Calculated properties

## C13H10N2O6S (space group P-1, triclinic)
hybrid DFT (HSE06) results
calculated direct band gap: 2.83 eV
calculated SOC-corrected band gap: 2.83 eV

## Rb2Ag2HgCl6 (rubidium silver mercury chloride) (space group R-3m, rhombohedral)
r2SCAN+rVV10 results
calculated direct band gap: 1.40 eV
calculated SOC-corrected band gap: 1.33 eV